First-principles data

| Compound | System | Functional | Remark | Result |
|---|---|---|---|---|
| bcc tantalum | Nb_Ta | r2SCAN meta-GGA | the same calculation in PBEsol missed its lab check | isotropic elastic dipole (positive for lattice expansion) -0.1 eV |
| an isolated pair of neutral Fe and In atoms | lowest electronic state found, relative to the separate atoms | scalar-relativistic CCSD(T) | not checked against measurements | interatomic potential at 2.2 Å -0.009 eV; interatomic potential at 2.4 Å -0.583 eV |
| tetragonal P4mm BaTiO3(001) ferroelectric capacitor with Pt(001) electrodes under short-circuit boundary conditions | single-domain TiO2-terminated slab at -3% biaxial misfit strain, 17 cation layers thick, fcc Pt constrained to the slab's in-plane lattice, abrupt contacts | TASK on r2SCAN+rVV10 geometries | the same calculation in r2SCAN+rVV10 missed its lab check; a band edge is near the Fermi level in r2SCAN+rVV10, so carriers may spill into the film; includes any change in the interface's bonding | n-type SBH difference between polarization states (away from minus toward the electrode) 0.68 eV |
| SiH3SiH⁺ → Si(SiH3)⁺ + H (gas phase) | - | ωB97M-V//ωB97X-D3(BJ) | not checked against measurements | D(0 K) 2.47 eV |
| non-crystalline In-Zn oxide of metal composition In:Zn = 1:3 | O atom (bonded to 2 In and 2 Zn; 3.05 Å from the defect) at an O vacancy (charge +2; the missing O was bonded to 1 In and 3 Zn; nearest metals Zn at 1.9 Å, In at 2.6 Å, Zn at 2.7 Å, Zn at 2.7 Å and Zn at 3.1 Å) | LAK on r2SCAN geometries | such values missed their lab check; a learned potential made the glass | ¹⁷O QCC (C_Q) -1.86 MHz |
| amorphous InGaZnO4 | In atom (bonded to 6 O; 2.40 Å from the defect) at an O vacancy (charge +2; the missing O was bonded to 3 In and 1 Ga; nearest metals In at 2.2 Å, Ga at 2.2 Å, In at 2.4 Å, In at 2.9 Å and Zn at 3.5 Å) | HSE06 on r2SCAN geometries | such values missed their lab check, which had only other elements; a learned potential made the glass | ¹¹⁵In NQCC (C_Q) -142 MHz |
| amorphous SiO2 with 4.1 OH per nm² | reaction OH* + toluidine → C7H8N* + H2O (toluidine = p-toluidine), 1.45 nm² cell | HSE06-D3(BJ)//r2SCAN+rVV10 | r2SCAN+rVV10 missed its lab check on barriers; one patch of a glass that a learned potential made; the slab has a lower form | activation barrier from the adsorbed state 1.77 eV; TS energy relative to separated reactants 0.49 eV |
| Ru(C2H4)F4* → RuF4* + C2H4* on Al-terminated RuAl(100) | - | optB88-vdW//rev-vdW-DF2 | the same calculation in rev-vdW-DF2 missed its lab check; only an estimate, as no saddle converged | forward barrier E_a,fwd, referenced to the adsorbed reactant 0.99 eV |
| rutile-phase TiO2 containing 2 Al in place of Ti and 1 vacant O site per 16 formula units | most stable of the arrangements considered, (101) epilayer, 50% of the pseudomorphic strain on MoO2, symmetry P1, ideal rutile lattice directions | DFT (PBEsol) | not checked against measurements; the rutile cell can't hold a distortion that may lower it; for one orientation of the dopants; the cell is polar, so this may be a frozen ferroelectric's response; undoped rutile TiO2 comes out much too soft; includes local shifts around the defects | ionic polarization calculated from formal charges 10.6 μC/cm2 |
| ClF3 adsorbed on hydroxylated monoclinic HfO2(-111), with 2.3 terminal OH, 2.3 bridging OH and 2.3 H2O per nm² | coverage 0.76 per nm², intact | r2SCAN+rVV10 | not checked against measurements; partly dissociated, with a bond stretched by over 18% | adsorption energy (negative if bound) -1.86 eV |
| the reaction Ru(dmpd)* + H* → Ru* + Hdmpd* on Ru(10-15) | Hdmpd: 2,4-dimethyl-1,3-pentadiene, dmpd: 2,4-dimethylpentadienyl | r2SCAN+rVV10//rev-vdW-DF2 | this method puts whole depositions too far uphill | energy of reaction with all species adsorbed separately 0.45 eV |
| the aqueous cleavage of the Si-O bond of SiF3-OGe(OH)3 (a cluster model of SiGe's oxide) by water (helped by H3PO4) | 3 further explicit waters, etchant at 1 mol/L, associative path | r2SCAN-D4/SMD//B3LYP-D4 | this method missed its lab check | G_rel of the 3rd intermediate (adduct, T = 25 °C, zero at isolated reactants) 15.2 kJ mol⁻¹; free energy of the H-transfer transition state TS4 relative to the isolated reactants at 25 °C 19.7 kJ mol⁻¹; ΔG(separated reactants → adduct Int4) at 25 °C 11.1 kJ mol⁻¹; ΔG of the fifth intermediate (adduct) vs. separated reactants at 25 °C 20.7 kJ mol⁻¹; Gibbs free energy of the product complex relative to the separated reactants at 25 °C 20.6 kJ mol⁻¹ |